According to r2SCAN+rVV10, an Au_Pd center in MnFe₃PdNi intermetallic (Pm) (1 in 6) (remark: doubtful: a reported test of magnetic order or of stability may not show what is said of it) has a net spin magnetization integrated over the cell of 81.43 μB and a maximum atom-resolved spin moment of 3.660 μB.

At the B1WC level, substitutional rhenium on the tin site in alpha-stannous sulfide (1/16 substitution) shows a net spin magnetization integrated over the cell of 1 μB and a maximum atom-resolved spin moment of 0.915 μB.

At the DFT-HSE06 level, a V_Li⁰ center in lithium chromium sulfide (LiCrS₂) (C2/m) (32-atom cell) (remark: doubtful) shows a net spin magnetization integrated over the cell of 0.000 μB and a maximum atom-resolved spin moment of 2.918 μB.

According to DFT-r2SCAN, a V_Cl⁰ center in TlO₃Cl (R3m) (35-atom cell) has a net spin magnetization integrated over the cell of 0.999 μB.

According to DFT-PBEsol, an I_Te center (site 1 of 2) in MgCu₂SiSTe₃ (Cm) (1 in 12) (remark: doubtful) has a net spin magnetization integrated over the cell of 0.333 μB and a maximum atom-resolved spin moment of 0.075 μB.

According to DFT-HSE06, a Nb_Pt center (site 1 of 2) in vanadium platinum sulfide (VPt₃S₈) (P-3m1) (1 in 9) (remark: doubtful: the run may have ended in a false, metastable or unconverged electronic or spin state) has a net spin magnetization integrated over the cell of 2.26 μB.

According to DFT-PBEsol, a Fe_Ga center in wolframite-type GaTaO₄ (P2/c) (1 in 4) has a net spin magnetization integrated over the cell of 5 μB and a maximum atom-resolved spin moment of 3.861 μB.

According to DFT (LDA), a V_Al⁰ center (site 1 of 2) in GaAl₂BAs₄ (R3m) (32-atom cell) (remark: doubtful) has a net spin magnetization integrated over the cell of 1.018 μB.